First-principles data

- LiCd$_2$P$_2$ in I4/mmm, no. 139: rev-vdW-DF2 mean density of states in a window of roughly ±0.2 eV centred on E$_F$ 0.388 states/eV per atom
- Ge$_2$SiC in P$\bar{4}$m2, no. 115, +3% (001) biaxial strain, out-of-plane dimension fixed: LDA mean density of states in a window of roughly ±0.2 eV centred on E$_F$ 0.063 states/eV per atom
- rock-salt TiC in Fm$\bar{3}$m, no. 225: PBE mean density of states in a window of roughly ±0.2 eV centred on E$_F$ 0.151 states/eV per atom, average band velocity magnitude at E$_F$ 5.674 10⁵ m/s, G$_H$ 180.3 GPa, aggregate Young's modulus Y (VRH) 436.3 GPa, elastic modulus C$_{11}$ 513.1 GPa, elastic modulus C$_{12}$ 119.1 GPa [expt.: shear modulus 186 GPa (single crystal, 298 K, carbon-deficient, C/Ti 0.91), Young's modulus 462 GPa (298 K), C11 512 GPa (single crystal), C12 113 GPa (NaCl structure)]
- Zr2Ag in I4/mmm, +0.75% biaxial strain in the (001) plane: LDA (VWN) mean density of states in a window of roughly ±0.2 eV centred on E$_F$ 0.608 states/eV per atom, average band velocity magnitude at E$_F$ 4.178 10⁵ m/s
- hcp Re in P6$_3$/mmc, no. 194, external pressure of 5 GPa: r2SCAN mean density of states in a window of roughly ±0.2 eV centred on E$_F$ 0.734 states/eV per atom, Drude plasma energy ħω_p averaged over directions 7.781 eV, in-plane Drude plasma frequency 7.119 eV, Drude plasma frequency for light polarized along c 8.960 eV, direction-averaged ρλ 5.993 10⁻¹⁶ Ω m², ab-plane ρ × λ 7.152 10⁻¹⁶ Ω m²
- rock-salt ZnS in Fm-3m: MS2 (remark: doubtful) mean density of states in a window of roughly ±0.2 eV centred on E$_F$ 0.053 states/eV per atom
- δ-Al3Ni2 in P-3m1, at 6 GPa: r2SCAN mean density of states in a window of roughly ±0.2 eV centred on E$_F$ 0.229 states/eV per atom, Drude plasma energy ħω_p averaged over directions 5.484 eV, in-plane Drude plasma frequency 5.897 eV, Drude plasma frequency for light polarized along c 4.546 eV, direction-averaged ρλ 13.91 10⁻¹⁶ Ω m², ab-plane ρ × λ 11.99 10⁻¹⁶ Ω m²
- Nb2Si2CN in P4mm: r2SCAN mean density of states in a window of roughly ±0.2 eV centred on E$_F$ 0.311 states/eV per atom